Calculations on MgGeAs2 [I-42d] (at 3 GPa) with Hartree-Fock yield a lowest zone-center optical phonon frequency (negative if imaginary) of 101.0 cm^-1.

Calculations on NiNO2F6 [Cmmm] (at 1.5 GPa) with HSE06+D3(BJ) (remark: doubtful) yield a calculated VBM–CBM gap of 1.43 eV.

With HSE06, we obtain for the Nb-Au compound NbAu [Pmma] a calculated VBM–CBM gap of 0.00 eV.

Calculations on Sn6SSe3Te2 [Pmm2] with PBEsol (remark: without LO-TO splitting) yield a highest Γ-point phonon frequency of 182 cm^-1.